First-principles data

1. the transition state of the gas-phase protolysis Ta(CH3O)2(NH2)3 + NH3 → Ta(CH3O)(NH2)4 + CH3OH, singlet path: ωB97X-D3(BJ) Ta···O separation in the bond undergoing cleavage 2.25 angstrom, MBO(Ta–O) for the breaking bond 0.45, H···N separation in the bond undergoing cleavage 1.36 angstrom, MBO(H–N) for the breaking bond 0.41, incipient Ta–N bond distance 2.21 angstrom, BO_Mayer(Ta–N) of the forming bond 0.69
2. SiBrI3 adsorbed on C49 TiSi2(021) with Si termination (a < c < b setting): detailed balance with unit sticking on optB88-vdW//rev-vdW-DF2 (remark: the same calculation in rev-vdW-DF2 missed its lab check on binding energies; some starts fell apart, so it may be short-lived) log10 of the rate constant for desorption in s⁻¹ at 200 °C 10.3, log10 of the rate constant for desorption in s⁻¹ at 300 °C 11.4, log10 of the rate constant for desorption in s⁻¹ at 400 °C 12.2